Computed values

compound  space group  theory  enthalpy of formation [eV per atom]
Sc3Ru4Al  Pmmm  DFT (r2SCAN)  -0.59
MgNi2O3(O2)  Cmcm  DFT (r2SCAN)  -1.21
PbY4N3  P63/mmc  DFT (r2SCAN)  -1.63
Zr2ON2  C2/m  DFT (r2SCAN)  -2.35
Na2TiTeO6  R3  DFT (r2SCAN)  -2.13
Pt3PbP (platinum lead phosphide)  P4/nmm  DFT (r2SCAN)  -0.36
CH3ON5  Cc  r2SCAN+rVV10  0.00
Nb5S8 (niobium sulfide)  P312  r2SCAN+rVV10  -1.33